crystal & symmetry & case & theory & remark & result \\
\hline
YLaSeS & R3m, no. 160 & (11-20) surface, 16.1 Å slab & r2SCAN+SOC & - & density of states within about 0.2 eV of the Fermi level 0.579 states/eV per atom \\
Mn2Ag2AsS6 & C2/m & (110) surface, 10.1 Å film & r2SCAN & not the ground state & density of states within about 0.2 eV of the Fermi level 0.299 states/eV per atom; spin polarisation near the Fermi level 34.49 %; largest spin moment on one atom 3.731 μB \\
PtNi3 & R-3m & (10-10) surface, 5.3 Å film & r2SCAN+rVV10 & - & density of states within about 0.2 eV of the Fermi level 0.841 states/eV per atom; spin polarisation near the Fermi level -60.35 %; largest spin moment on one atom 1.129 μB \\
AuZr$_{4}$Ge & P4/mcc, no. 124 & (101) surface, 4.2 Å slab & HSE06 & - & density of states within about 0.2 eV of the Fermi level 0.660 states/eV per atom \\
Ga$_{4}$NiCo$_{2}$Ir & R-3m, no. 166 & (10-10) surface, 3.6 Å slab & HSE06 & - & density of states within about 0.2 eV of the Fermi level 0.354 states/eV per atom; spin polarisation near the Fermi level 8.91 %; largest spin moment on one atom 2.022 μB \\
PtSTe & P21/m & - & vdW-DF2 & - & density of states within about 0.2 eV of the Fermi level 0.304 states/eV per atom \\
Rh$_{2}$NbCa & - & (110) slab, ca. 9 Å thick, in the ordered crystal's own setting & v2-sregTM & - & density of states within about 0.2 eV of the Fermi level 0.811 states/eV per atom \\
Sc$_{5}$YP$_{6}$ & C2/m, no. 12 & (010) surface, 16.9 Å slab & N12 & - & density of states within about 0.2 eV of the Fermi level 0.214 states/eV per atom \\
CrAg$_{2}$O$_{2}$ & - & (10-10) slab, ~10 Å thick, outermost Ag replaced by Cu & HSE06 & - & density of states within about 0.2 eV of the Fermi level 0.128 states/eV per atom; spin polarisation near the Fermi level 65.99 %; largest spin moment on one atom 2.562 μB \\
CaY2Zn2 & P4/mbm & - & HISS & - & density of states within about 0.2 eV of the Fermi level 0.752 states/eV per atom \\
Sc2Pt2In & P4/mbm & (100) surface, 11.3 Å film & r2SCAN & doubtful & density of states within about 0.2 eV of the Fermi level 0.485 states/eV per atom \\
AlAuV$_{4}$C$_{2}$ & P-6m2, no. 187 & (11-20) surface, 5.8 Å slab & PBEsol & - & density of states within about 0.2 eV of the Fermi level 0.823 states/eV per atom \\
Pt$_{3}$Ru & - & (110) slab, ~10 Å thick ({100} of the parent cubic lattice) & PBEsol & - & density of states within about 0.2 eV of the Fermi level 1.292 states/eV per atom \\
Rh$_{2}$CaB$_{2}$ & Fddd, no. 70 & (010) surface, 6.9 Å slab & HSE06 & - & density of states within about 0.2 eV of the Fermi level 0.299 states/eV per atom \\
Sn$_{4}$Cu$_{2}$Au & - & (0001) slab, thickness ≈ 9 Å, indices referred to the ordered cell, Bi substituted for the outermost Sn & HSE06 & - & density of states within about 0.2 eV of the Fermi level 0.434 states/eV per atom \\
In$_{2}$ScY$_{2}$ & P4/mbm, no. 127 & - & LDA & - & density of states within about 0.2 eV of the Fermi level 0.995 states/eV per atom \\